Within GGA-PBEsol, MgSiS$_3$ (#15) is found to have a formation energy per atom of -0.95 eV per atom.
Within GGA-PBEsol, Cr3FeCo4 (I4/mmm) (remark: doubtful) is found to have a cell parameter a of 3.460 Å, a c-axis lattice parameter of 13.91 Å, a crystal density of 8.927 g/cm3, a ⟨d$_{NN}$⟩ of 2.442 Å, a smallest first-neighbour distance of chromium of 2.440 Å and a longest Cr bond length in the first coordination shell of 2.474 Å.